DFT results

| compound | symmetry | system | method | remark | result |
|---|---|---|---|---|---|
| transition state of the gas-phase oxidative addition Ir(Me-amd)(CO)2 + SiH2Cl2 → Ir(Me-amd)(SiH2Cl)Cl(CO)2 | - | singlet path; Me-amd: N,N'-dimethylacetamidinate | ωB97X-D3(BJ) | - | r_Si–Cl (breaking bond) 2.23 Å; Mayer bond order of the scissile silicon–chlorine bond 0.81; Ir-Si distance (forming bond) 2.52 Å; Mayer bond index for the forming Ir-Si bond 0.60; Ir-Cl distance (forming bond) 2.50 Å; Mayer bond index for the forming Ir-Cl bond 0.36 |
| clean Rh(111) surface | - | Cu atom (in C5H7CuO2; bonded to 2 O, and to 3 Rh of the surface) of the adsorbed product of the step Cu(acac)2 → Cu(acac)* + acac*, adsorbed at an areal density of 1.01/nm² | r²SCAN+rVV10 | the product may have lower forms | shortest Cu–O bond 2.01 Å; distance from Cu to its farthest bonded O neighbor 2.02 Å; shortest adsorbate–surface Cu–Rh distance 2.47 Å; distance from Cu to the farthest surface Rh atom bonded to it 2.61 Å; vertical offset Δz from the highest non-H atom of the pre-adsorption surface 2.0 Å |
| nickel silicide Ni3Si | #221 | L12, pulled along [110], free to relax laterally and in shear | DFT-PBEsol | - | σ_true (tension, ε = 1%) 3.02 GPa; σ_true (tension, ε = 2.5%) 6.81 GPa |
| Al vacancy near the heterointerface of Al0.5Ga0.5N grown pseudomorphically on GaN(0001) | - | Ga-polar (0001) GaN/Al0.5Ga0.5N interface 1, 4.1 Å into the Al0.5Ga0.5N, site with 4 N bonds | DFT-HSE06 | one site in one model; a metastable level; the defect moves or rebonds away from this site; a broken-symmetry spin state; this method missed its lab check; includes rebonding | vertical transition level relative to the valence band maximum of GaN, q = +2 → +1 2.79 eV; E_relax after vertical transition (+2 → +1) 2.00 eV; offset ΔQ of the potential energy minima in the configuration coordinate diagram, +2/+1 10.9 amu^½ Å |
| the reaction SiFI3* → SiFI2* + I* on Si-terminated HfSi(210) (axes b < c < a) | - | - | harmonic transition-state theory on RPBE//rev-vdW-DF2 | an adsorbate has partly split; it probably has a faster way to split; no saddle, as the path falls straight to the products | log10 of the forward rate constant in s⁻¹ at 200 °C 9.6; log10 of the forward rate constant in s⁻¹ at 300 °C 10.0; log10 of the forward rate constant in s⁻¹ at 400 °C 10.3 |
| breaking of the Si-O bond of Si(NH2)(OH)2-OSiH3 by HF together with H3PO4 in water (silicon oxynitride cluster model) | - | 3 additional explicit water molecules, 1 M preassociated etchant, associative pathway | PBE0-D3(BJ)/SMD//B3LYP-D4 | this method missed its lab check; the change with temperature is unreliable; probably overstates the barrier, as another protonated group would leave first | per-bond log10 TST rate (rate in s⁻¹) for 1 M preassociated etchant at T = 80 °C 4.9; per-bond log10 TST rate (rate in s⁻¹) for 1 M preassociated etchant at T = 160 °C 6.5 |
| zinc-blende GaAs | F-43m | Ga on As's site next to Ga on As's site, charge 0, spin 1, about Cs symmetry, nucleus: As with 4 Ga at 2.45 to 2.48 Å, 3.92 Å from the atom with the most spin, mean of 2 alike | r²SCAN on HSE06 geometries | the ground state is unsure | ⁷⁵As NQCC 9.50 MHz; local spin population from Voronoi analysis 0.039 electrons |
| Ag substituted for a single top-layer N atom at the (100) face of TiN | - | Ag moves off-site on relaxation | BEEF-vdW on rescaled rev-vdW-DF2 geometries | the same calculation in rev-vdW-DF2 missed its lab check on pure metals | E_subst(Ag_N) relative to Ag(s) and NH3(g) − 3/2 H2 1.98 eV; segregation energy relative to the equivalent site 4.3 Å below the surface (negative if this site is favored) -5.98 eV |